Simulation summary

compound  case  theory  result
gaseous VF4  -  PBE0-D3(BJ)  r(V-F) between the central atom and the ligand 1.717 Å; IAO net atomic charge on the central vanadium atom 1.80 e; Q_Bader of the central V 2.37 e
gaseous VF3⁻  quartet, anion of: vanadium trifluoride  ωB97X-D3(BJ)  distance between the central V atom and a coordinating F atom 1.875 Å; F–V–F valence angle 119 deg
gaseous VFCl3  -  PBE0-D3(BJ)  r(V-F) between the central atom and the ligand 1.708 Å; r(V-Cl) between the central atom and the ligand 2.127 Å; IAO net atomic charge on the central vanadium atom 1.33 e; Q_Bader of the central V 2.01 e